Calculated properties

We ran PET-MAD-S 1.6 (machine-learned potential) on Ruddlesden-Popper F7K3Zn2 ((100) biaxial strain, ε = +1.6%) and found that its strain energy is 2.636 meV/atom and its mean in-plane stress (negative in compression) is 1.789 GPa.
We ran HSE06 hybrid DFT on cubic double perovskite Ba2O6WZn ((110) biaxial strain, ε = +3.6%) and found that its computed lowest direct bandgap is 4.468 eV, its strain energy is 26.01 meV/atom and its mean in-plane stress (negative in compression) is 8.155 GPa.
We ran DFT (PBEsol) on Al2GeMgN4 in I-42m and found that its second-order elastic constant C33 is 233.4 GPa, its second-order elastic constant C44 is 154.6 GPa, its Hill-averaged Poisson ratio is 0.268, its polycrystalline longitudinal sound velocity is 8.965 km s⁻¹, its isotropic aggregate VS is 5.048 km s⁻¹ and its θD from elastic constants is 749.6 K.
When InMgSc2 in Pmmm is calculated with r2SCAN meta-GGA (remark: doubtful), the avg. Fermi velocity vF is 2.492 10⁵ m/s.
We ran r2SCAN meta-GGA on Y2SSe2 in Immm (+1.5% biaxial strain in the (100) plane) and found that its strain energy is 4.517 meV/atom and its mean in-plane stress (negative in compression) is 1.728 GPa.
When CdK2O4Pb in P2/m is calculated with HISS+SOC, the average electron effective mass is 0.38 mₑ.
We ran DFT (PBEsol) on Mg2Cd3SSe4 in R3m and found that its computed band-gap energy is 1.01 eV.
When AgO3SVZn in P1 is calculated with PBEsol+U, the average electron effective mass is 1.78 mₑ.
We ran r2SCAN meta-GGA on RbGaBr3 in C2/m and found that its volume per atom is 37.1 Å^3/atom.
We ran r2SCAN meta-GGA on Ca5Mg in P-62m (remark: doubtful: the average over energy may be far from the value at the Fermi level itself, and can even change the other way) and found that its electronic density of states near the Fermi level (within about 0.2 eV) is 0.939 states/eV per atom.
When Hf2O6Ti in P-31m is calculated with DFT-LDA, the hole conductivity effective mass (directional harmonic mean) is 0.789 mₑ.
We ran DFT (PBEsol) on Bi3Fe2Pt2SbZr4 in C2 and found that its volume per atom is 20.6 Å^3/atom.